First-principles data

Formula, Space group, System, Functional, Remark, Result
Y2ZrAs3(110) slab, I4/mmm, film thickness 8.4 Å, r2SCAN+D3(BJ), -, density of states within about 0.2 eV of the Fermi level 0.270 states/eV per atom
Cu3AsS4, I-42m, "arsenic-site iridium, 1 out of 4", r2SCAN, -, lattice constant a 5.253 Å; lattice constant c 10.44 Å; mean distance from the doped site to its 4 nearest neighbours 2.243 Å; change in volume per atom -0.559 %
La3Rh2PtSn3, P31m, "neutral platinum antisite on the rhodium site, 27-site supercell, all Δμ = 0 relative to the elemental phases", PET-MAD-S 1.6 (machine-learned potential), -, formation energy -0.67 eV
thallium molybdate, C2, "molybdenum-site vanadium, 1 out of 4", AM05, doubtful: it includes the strain energy of another functional's geometry, substitution energy 0.87 eV
PdTe2, P-3m1, -, HSE06, -, density of states within about 0.4 eV of the Fermi level 0.354 states/eV per atom
CaLu2O4, Fd-3m, "neutral Lu vacancy, 28-atom cell", r2SCAN, -, mean outward shift of the defect site's first shell of neighbours 0.324 Å; largest shift of a host atom 0.338 Å
YIrSi3, I4mm, "silicon-site gallium (5-fold site), 1 out of 15", rMS-RPBEl, doubtful: it includes the strain energy of another functional's geometry, substitution energy 0.14 eV
Ca3MgLa2Pt4, C222, -, HSE06, -, theoretical band gap 0.00 eV
Ag7Au2Cu, Pm, -, r2SCAN+SOC, doubtful: it includes the strain energy of another functional's geometry, formation energy -0.01 eV per atom
Cu2HgBr3I, Cm, "neutral vacancy on the bromine sublattice (site 1 of 2), periodic cell with 35 atoms", LDA, "doubtful: a missing or small moment may come from starting with too little spin, or none", theoretical widest gap near the Fermi level 0.585 eV
Mo3FeS4, P-1, -, HSE06, -, net magnetic moment 0.50 μB per atom
Pb2SnSSe2, Imm2, -, PET-MAD-S 1.6 (machine-learned potential), -, formation energy -0.59 eV per atom